Calculated properties

GaBiCa2O6 (No. 14), Ca-site vacancy
functional: HSE06
(4+/2+) level relative to the valence band maximum: 0.41 eV
(4+/2+) level's depth below the conduction band minimum: 2.34 eV
(2+/2-) level relative to the valence band maximum: 1.57 eV
(2+/2-) level's depth below the conduction band minimum: 1.17 eV

molybdenite (molybdenum disulphide) (No. 194), F-W pair (F(S)–W(Mo))
functional: HSE06
binding energy of the complex for F(S)^+ + W(Mo)^0 ⇌ (F(S)–W(Mo))^+ (isolated defects minus complex): -0.06 eV
binding energy of the complex for F(S)^0 + W(Mo)^0 ⇌ (F(S)–W(Mo))^0 (isolated defects minus complex): -0.02 eV
binding energy of the complex for F(S)^- + W(Mo)^0 ⇌ (F(S)–W(Mo))^- (isolated defects minus complex): -0.04 eV

NiK2O2 (No. 139), (001) slab, top layer K, then O
functional: r²SCAN+U
calculated E_g(surface): 2.63 eV

defect chalcopyrite Al2HgSe4, Se-on-Al antisite, 2b site (0, 0, 0.5), under growth conditions most favorable to the defect
functional: r²SCAN with HSE06 band edges
remark: further charges may be stable
E_f(q = +1, E_F = E_VBM): 0.40 eV
E_f(q = 0, E_F = E_VBM): 1.63 eV
E_f(q = -1, E_F = E_VBM): 3.25 eV
E_f(q = -2, E_F = E_VBM): 5.84 eV
E_f(q = -3, E_F = E_VBM): 8.40 eV

AgCoF5 (C2/c), (110) surface, ending in half a plane of F over F and 2 Ag, from the bulk band edges
functional: r²SCAN+U
ionization potential: 8.6 eV

SrAg2SiSe2S2 (C2), (100) surface, ending in Ag over SeS
functional: r2SCAN
calculated E_g(surface): 0.86 eV

MnS2 (C2/m)
functional: r²SCAN+rVV10
layer height h from lowest to highest nucleus: 2.69 Å
relaxation strain of the exfoliated layer: 0.0 %
bulk interlayer spacing: 5.78 Å
shortest interlayer contact: 3.64 Å

Ti2GeN (No. 194), (10-10) slab, top layer Ge (out of Ti2Ge), then 2 Ti (out of Ti2Ge) and 2 N
functional: r2SCAN
average surface stress (f_xx + f_yy)/2 (positive in tension): 2.7 N/m

Pb6B10O21 (No. 2), Bi atom occupying a Pb lattice site, 2i site at (0.24, 0.26, 0.06)
functional: HSE06
remark: further charges may be stable
(+/-) level relative to the valence band maximum: 3.42 eV
(+/-) level's depth below the conduction band minimum: 0.94 eV

Zn3BeTe4 (I-42m), Zn on Te's site
functional: r²SCAN+rVV10 with HSE06 band edges
PL FWHM (300 K, hole capture, initial charge -1): 0.29 eV

strontium pyroborate (No. 14), (001) slab, top layer O, then O and B, from the bulk band edges
functional: r2SCAN
ionization potential: 5.9 eV

CuAlxIn1−xS2 (x = 0.75) (No. 122), substitutionally disordered alloy
functional: r2SCAN
heat of formation: -0.9 eV per atom

1T-platinum diselenide (No. 164), neutral Se-site vacancy, Se-rich limit
functional: r²SCAN+rVV10
E_f: 2.1 eV

In2MgSc3 (No. 12), (010) slab, top layer In2MgSc3, then In2MgSc3
functional: r2SCAN
average surface stress (f_xx + f_yy)/2 (positive in tension): 1.2 N/m

CdMgTe2 (No. 8), N atom occupying a Te lattice site, Wyckoff position 2a (0.81, 0, 0.93)
functional: r²SCAN+rVV10 with HSE06 band edges
remark: further charges may be stable
unpaired-spin count for q = 0: 1
unpaired-spin count for q = -1: 0.00

Rh2BaSi9 (No. 15), (021) slab, top layer Si, then BaRh
functional: r2SCAN
average surface stress (f_xx + f_yy)/2 (positive in tension): 0.6 N/m